Formula; Space group; Case; Functional; Remark; Result
Si; -; O_{i}-N_{Si} complex, charge 0, C1 symmetry, atom: the defect's O, with 2 Si as neighbours; r²SCAN; -; "Einstein frequency along the stiffest axis (all other atoms fixed) 969 cm-1; ν̃_E (intermediate-stiffness axis, all other atoms fixed) 306 cm-1; lowest principal Einstein frequency of the atom with the rest of the lattice held fixed 192 cm-1"
α-quartz SiO2; P3221; O_{i}-P_{Si} complex, charge +1, C1 symmetry, atom: the defect's P, with 4 O as neighbours; r²SCAN; -; "Einstein frequency along the stiffest axis (all other atoms fixed) 801 cm-1; ν̃_E (intermediate-stiffness axis, all other atoms fixed) 788 cm-1; lowest principal Einstein frequency of the atom with the rest of the lattice held fixed 691 cm-1"
4H-SiC; -; point defect Si_{i}, 4H polytype, charge +2, C3v symmetry, atom: the defect's Si, with 3 C and 6 Si as neighbours; PBEsol at r2SCAN's lattice; -; Einstein frequency along the stiffest axis (all other atoms fixed) 523 cm-1
β-Si3N4; -; Vac_{N}-O_{N} complex, charge 0, C1 but nearly Cs symmetry, atom: the defect's O, with 2 Si as neighbours; PBEsol at r2SCAN's lattice; -; Einstein frequency along the stiffest axis (all other atoms fixed) 800 cm-1
baddeleyite-type HfO2; -; Si_{Hf}-Ca_{Hf} complex, charge -2, C1 symmetry, atom: the defect's Si, with 4 O as neighbours; r²SCAN; the structure may be metastable in r2SCAN; "Einstein frequency along the stiffest axis (all other atoms fixed) 638 cm-1; ν̃_E (intermediate-stiffness axis, all other atoms fixed) 602 cm-1; lowest principal Einstein frequency of the atom with the rest of the lattice held fixed 545 cm-1"